Simulation summary

crystal, space group, system, theory, result
Cd3Hg2S4Te, R3m, -, PET-OMat-S+D3(BJ) (machine-learned potential), average volume per atom 27.1 Å³ per atom
magnesium zinc oxide Mg5ZnO6, "P4/mmm, no. 123", at 6 GPa, r²SCAN, average volume per atom 9.0 Å³ per atom
Mo4Ir3Pt intermetallic, "Cmm2, no. 35", -, r²SCAN, E_form -0.35 eV/atom
ordered Sn0.5Ge0.5S0.5Te0.5, "R3m, no. 160", (0001)-plane biaxial strain: +0.8%, PBEsol, average volume per atom 25.2 Å³ per atom